VIn15 (Fmm2, #42) (mid pair) was studied in PET-OMat-S (machine-learned potential) (remark: doubtful: the cell, or its vacuum, may be too small for this result), where its interaction energy of the pair (negative for attraction) equals -0.318 eV.
YSb7 (Pm) (far pair) was studied in DFT-r2SCAN, where its interaction energy of the pair (negative for attraction) equals -0.394 eV.
Within DFT-PBEsol, Mg2FeCu7In2 (P21) (middle pair) (remark: doubtful) is found to have an interaction energy of the pair (negative for attraction) of -0.076 eV.
Sr6Au9Ag3Al10Cd2 (P2, #3) (dopants on mutually distant sites) was studied in BEEF-vdW (remark: doubtful: it includes the strain energy of another functional's geometry), where its interaction energy of the pair (negative for attraction) equals -0.020 eV.
Within DFT-PBEsol, Hg2Zn6Se5STe2 (P1, #1) (near pair) (remark: doubtful: the reference from which the result counts may be unsound) is found to have an interaction energy of the pair (negative for attraction) of -0.084 eV.
CrFe8Ga3 (P-1, #2) (mid pair) was studied in DFT-r2SCAN (remark: doubtful: it includes the strain energy of another functional's geometry), where its interaction energy of the pair (negative for attraction) equals -0.088 eV.
In6Ga2P2As5Te (P3m1, #156) (dopants on mutually distant sites) was studied in DFT-PBEsol (remark: doubtful), where its interaction energy of the pair (negative for attraction) equals 0.278 eV.
Within DFT-r2SCAN, Rb5RaK4Cu2Sb4 (Cm, #8) (dopants on mutually distant sites) (remark: doubtful: it includes the strain energy of another functional's geometry) is found to have an interaction energy of the pair (negative for attraction) of 0.360 eV.
Within SevenNet-0 (machine-learned potential), In2B25P27 (R3m, #160) (dopants on mutually distant sites) is found to have an interaction energy of the pair (negative for attraction) of -0.054 eV.
MgAg5Bi2Se8 (P1, #1) (near pair) was studied in DFT-r2SCAN (remark: doubtful: the reference from which the result counts may be unsound), where its interaction energy of the pair (negative for attraction) equals -0.078 eV.
Fe11Ni2Co2Pt (P1) (close pair) was studied in DFT-r2SCAN (remark: doubtful: the reference from which the result counts may be unsound), where its interaction energy of the pair (negative for attraction) equals 0.296 eV.
Au3Cu12Zn10Ag2 (Fmm2, #42) (mid pair) was studied in DFT-HSE06 (remark: doubtful: it includes the strain energy of another functional's geometry), where its interaction energy of the pair (negative for attraction) equals -0.113 eV.
Within DFT-r2SCAN, Cd5CuZnSTe6 (P1) (middle pair) (remark: doubtful) is found to have an interaction energy of the pair (negative for attraction) of -0.128 eV.
Y8SbB18 (C2/m, #12) (near pair) was studied in DFT-HSE06 (remark: doubtful: it includes the strain energy of another functional's geometry), where its interaction energy of the pair (negative for attraction) equals 0.069 eV.
TaMo3Se7Cl (P1, #1) (mid pair) was studied in HSE06+D3(BJ) (remark: doubtful: it includes the strain energy of another functional's geometry), where its interaction energy of the pair (negative for attraction) equals 0.753 eV.
Within DFT-PBEsol, Mo3ScCo8 (C2, #5) (dopants on mutually distant sites) (remark: doubtful: the cells may be in different spin or electronic states, so their differences needn't come from the stated change) is found to have an interaction energy of the pair (negative for attraction) of -0.207 eV.
Ag4Hg2Sn2S5ClSe2 (P1) (middle pair) was studied in vdW-DF2 (remark: doubtful: it includes the strain energy of another functional's geometry), where its interaction energy of the pair (negative for attraction) equals -0.222 eV.
Within r2SCAN+SOC, In7PbO12 (P1, #1) (near pair) (remark: doubtful: it includes the strain energy of another functional's geometry) is found to have an interaction energy of the pair (negative for attraction) of -0.480 eV.
Within DFT (LDA), Cs3Y3Zn3BiSe8 (Cmcm, #63) (dopants on mutually distant sites) (remark: doubtful: it includes the strain energy of another functional's geometry) is found to have an interaction energy of the pair (negative for attraction) of -0.386 eV.
Within DFT-r2SCAN, Rb4Ag2As2SeS7 (P1, #1) (mid pair) is found to have an interaction energy of the pair (negative for attraction) of -0.015 eV.
Within DFT-r2SCAN, Ga2Al5SiP2Sb6 (Cm, #8) (mid pair) (remark: doubtful: the reference from which the result counts may be unsound) is found to have an interaction energy of the pair (negative for attraction) of -0.098 eV.
Within MACE-MPA-0+D3(BJ) (machine-learned potential), Ga11GeSe6S6 (P31m) (close pair) is found to have an interaction energy of the pair (negative for attraction) of -0.263 eV.
Sb12Se2Te21 (R3, #146) (mid pair) was studied in rVV10 (remark: doubtful: the cell's symmetry or starting geometry may have kept it from a lower structure), where its interaction energy of the pair (negative for attraction) equals -0.132 eV.
Ta7PbW8 (C2/m, #12) (dopants on mutually distant sites) was studied in DFT-PBEsol (remark: doubtful), where its interaction energy of the pair (negative for attraction) equals -0.187 eV.